rupture of the Al-N linkage in the AlCl2(H2O)-NHAl(OH)2(H2O) cluster (a model of AlN) by H2O2 with its O-O bond intact, in water, with 3 extra explicit water molecules and 1 M etchant, route where the new group first attaches to the metal; ωB97M-V/SMD//B3LYP-D4 (remark: this method missed its lab check; includes the metal's uptake of water; the metal may hold too few waters; forms with a further bridge, which can be much lower, were left out); G_rel of the reactant complex (RC) at 25 °C, with the infinitely separated reactants set to zero -21.2 kJ mol⁻¹; Gibbs free energy of the first transition state (Al-O bond formation and H transfer) relative to the separated reactants at 25 °C 13.3 kJ mol⁻¹; Gibbs energy with respect to the infinitely separated reactants of the intermediate with the bond intact and a new group other than water coordinated to the metal at 25 °C 0.0 kJ mol⁻¹; relative free energy of TS2 at 25 °C (Al-N cleavage, separated reactants taken as zero) 55.7 kJ mol⁻¹; G_rel of the product complex (25 °C, reference: infinitely separated reactants) -55.1 kJ mol⁻¹
rupture of the Ga-N linkage in the Ga(NH2)2(NH3)-NHGa(NH2)2(NH3) cluster (a model of GaN) by H2O2 with its O-O bond intact, in water, with 3 extra explicit water molecules and 1 M etchant, route where the new group first attaches to the metal; PBE0-D3(BJ)/SMD//B3LYP-D4 (remark: this method missed its lab check; includes the metal's uptake of water; the metal may hold too few waters; forms with a further bridge, which can be much lower, were left out); G_rel of the reactant complex (RC) at 25 °C, with the infinitely separated reactants set to zero -119.5 kJ mol⁻¹; Gibbs free energy of the first transition state (Ga-O bond formation) relative to the separated reactants at 25 °C -84.8 kJ mol⁻¹; Gibbs energy with respect to the infinitely separated reactants of the intermediate with the bond intact and a new group other than water coordinated to the metal at 25 °C -114.6 kJ mol⁻¹; relative free energy of TS2 at 25 °C (Ga-N cleavage, separated reactants taken as zero) -79.7 kJ mol⁻¹; G_rel of the product complex (25 °C, reference: infinitely separated reactants) -119.2 kJ mol⁻¹